Computed values

* ScTiCu₄GaAl in No. 123: DFT (r2SCAN) colour CIELAB (L*) 69, colour CIELAB (a*) 8, colour CIELAB (b*) -2, colour CIELAB (C*) 8
* Y₃Pt₂Zn₉ in No. 71: DFT (r2SCAN) colour CIELAB (L*) 81, colour CIELAB (a*) 2, colour CIELAB (b*) 6, colour CIELAB (C*) 6
* LaMg₃Al₈ in No. 156: DFT (r2SCAN) colour CIELAB (L*) 89, colour CIELAB (a*) 0.00, colour CIELAB (b*) -2, colour CIELAB (C*) 2
* TmCu₄Al₈ in No. 139: DFT (r2SCAN) colour CIELAB (L*) 85, colour CIELAB (a*) 0.00, colour CIELAB (b*) -1, colour CIELAB (C*) 1
* Sr₂Cu₃AgGa₄ in No. 115: DFT (r2SCAN) colour CIELAB (L*) 89, colour CIELAB (a*) -1, colour CIELAB (b*) 6, colour CIELAB (C*) 6
* Sc₅Pd₂As in No. 140: DFT (r2SCAN) colour CIELAB (L*) 72, colour CIELAB (a*) 7, colour CIELAB (b*) 10, colour CIELAB (C*) 12
* Mg₂Au₈Ge in No. 71: DFT (r2SCAN) colour CIELAB (L*) 87, colour CIELAB (a*) 1, colour CIELAB (b*) 5, colour CIELAB (C*) 5
* NdPdGe₂ in No. 63: DFT (r2SCAN) colour CIELAB (L*) 77, colour CIELAB (a*) 0.00, colour CIELAB (b*) 2, colour CIELAB (C*) 2
* V₅Al₃ in No. 139: DFT (r2SCAN) colour CIELAB (L*) 79, colour CIELAB (a*) 0.00, colour CIELAB (b*) -1, colour CIELAB (C*) 1
* ZrAg₄ in No. 87: DFT (r2SCAN) colour CIELAB (L*) 78, colour CIELAB (a*) 3, colour CIELAB (b*) 5, colour CIELAB (C*) 6
* KPtF6 in R-3: DFT (r2SCAN) colour CIELAB (L*) 44, colour CIELAB (a*) -12, colour CIELAB (b*) 11, colour CIELAB (C*) 16
* YMnFe₄ in No. 216: DFT (r2SCAN) colour CIELAB (L*) 81, colour CIELAB (a*) 1, colour CIELAB (b*) 3, colour CIELAB (C*) 4